Computed values

- Al3ZnP2 in C2/m: PET-MAD-S 1.6 (machine-learned potential) vt (polycrystal) 2.167 km s⁻¹, ΘD (elastic) 286.4 K